Computed values

Compound	Symmetry	Case	Functional	Average nearest-neighbour interatomic distance [angstrom]	Separation of the film's two opposite outermost atomic planes [angstrom]	Closest atom–atom distance [angstrom]
In₂KClBr₂(110) slab	I4/mmm, No. 139	6.4 Å film	DFT-PBEsol	2.970	3.349	2.942
Hg₄CdS₂Se₃(100) slab	I4̄m2, No. 119	8.5 Å film	DFT-r2SCAN	2.549	7.293	2.477
AlPtRuTi(110) slab	P4mm, No. 99	11.1 Å film	DFT-r2SCAN	2.557	9.030	2.394
SnPb₂SSe₂(100) slab	Imm2, No. 44	4.2 Å film	DFT-HSE06	2.714	2.086	2.595